1. Y<sub>3</sub>O in P6<sub>3</sub>22, hexagonal, at the lattice parameters of Sc<sub>3</sub>O: DFT (PBEsol) calculated band gap 0.0 eV
2. Ag2HgGeS3Te in Cm: evGW0@r2SCAN (remark: doubtful) calculated band gap 0.7 eV
3. Cr<sub>2</sub>RhAu<sub>5</sub> in I4/mmm, tetragonal: rVV10 calculated band gap 0.0 eV
4. SrAlInSnO<sub>6</sub> in R3, rhombohedral, +2% biaxial strain in (11-20), no Poisson relaxation: RS-DDH calculated band gap 5.5 eV
5. tetragonal YC<sub>2</sub> in I4/mmm, tetragonal: DFT (PBEsol) calculated band gap 0.0 eV; vs expt.: band gap = 0 eV (CaC2 type (C11a), body-centred tetragonal, a metal, no gap)
6. Mg<sub>2</sub>CdZnO<sub>4</sub> in R-3m, rhombohedral, at a pressure of 10 GPa: r2SCANh calculated band gap 3.5 eV
7. Zn<sub>2</sub>STe in R3m, rhombohedral, sheared by +5.4% between the [0001] and [1-100] axes: DD-r2SCANH calculated band gap 1.5 eV; vs expt.: unstrained ZnS0.5Te0.5 (alloy): band gap = 2.36 eV
8. YScCuNi in F-43m, cubic, at the lattice parameters of YScIrNi: DFT (PBEsol) calculated band gap 0.0 eV
9. YLuTi<sub>2</sub>N<sub>2</sub>O<sub>4</sub> in C2, monoclinic: hybrid DFT (HSE06) calculated band gap 2.6 eV
10. HfNi5 in Cmmm, -1.5% biaxial strain in the (100) plane: HISS calculated band gap 0.0 eV
11. CaGa<sub>2</sub>Si<sub>2</sub> in P6<sub>3</sub>/mmc, hexagonal: HISS calculated band gap 0.0 eV
12. Ba<sub>2</sub>Ga<sub>3</sub>Si in P-6m2, hexagonal: HISS+SOC calculated band gap 0.0 eV
13. rutile SnO<sub>2</sub> in P4<sub>2</sub>/mnm, tetragonal, +1.5% (100) biaxial strain: WC calculated band gap 0.8 eV; vs expt.: unstrained SnO2 (P42/mnm): band gap = 3.6 eV (bulk)
14. YVO4 in I41/amd, +1% uniaxial strain along [001]: DFT (r2SCAN) calculated band gap 3.3 eV; vs expt.: unstrained YVO4 (I41/amd): optical gap = 4.0 eV (absorption edge, approximate)
15. Sc<sub>6</sub>YGaO<sub>12</sub> in R-3, rhombohedral: hybrid DFT (HSE06) calculated band gap 6.1 eV
16. Ti<sub>2</sub>W in I4/mmm, tetragonal, +3% biaxial strain in (001), no Poisson relaxation: DFT (PBEsol) calculated band gap 0.0 eV
17. TiMoSSe3 in P3m1, -0.8% biaxial strain in the (0001) plane: r2SCAN+D3(BJ) calculated band gap 0.0 eV
18. beta-PtI2 in P21/c: LC-ωPBE calculated band gap 7.0 eV
19. HfTa2AlC4 in Pmmm: r2SCAN-L calculated band gap 0.0 eV
20. Cs<sub>2</sub>POF<sub>5</sub> in I4mm, tetragonal: GW (G0W0 from r2SCAN) calculated band gap 8.0 eV
21. SrLa<sub>2</sub>O<sub>4</sub> in Fd-3m, cubic: hybrid DFT (HSE06) calculated band gap 5.1 eV
22. ZrZn2Ga in Fm-3m: hybrid DFT (HSE06) calculated band gap 0.0 eV
23. TaNbCN in P6<sub>3</sub>mc, hexagonal: hybrid DFT (HSE06) calculated band gap 0.0 eV
24. GaB3Sb2As2 in Cm, +2% uniaxial strain along [010], other dimensions held: LC-ωPBE calculated band gap 5.2 eV
25. Ga<sub>2</sub>SiSe in I-42d, tetragonal: DFT (r2SCAN) calculated band gap 1.4 eV
26. Na<sub>2</sub>Rb<sub>2</sub>SSe in P4mm, tetragonal: GW (G0W0 from r2SCAN) calculated band gap 3.0 eV
27. Hf<sub>2</sub>Ru in P-3m1, trigonal: rev-vdW-DF2 calculated band gap 0.0 eV
28. In<sub>6</sub>GaPAs<sub>6</sub> in R3m, rhombohedral: hybrid DFT (HSE06) calculated band gap 0.3 eV
29. ZnTlAlSeS<sub>2</sub>Te in P1, triclinic: hybrid DFT (HSE06) calculated band gap 1.7 eV
30. WAs<sub>2</sub> in C2/m, monoclinic, +3% strain along [010], no Poisson relaxation: hybrid DFT (HSE06) calculated band gap 0.0 eV
31. YMgZnAl in F-43m, at 1.5 GPa: PBEsol+SOC calculated band gap 0.0 eV
32. Y2O2Te in I4/mmm, +1.6% uniaxial strain along [100]: SCAN0 calculated band gap 2.5 eV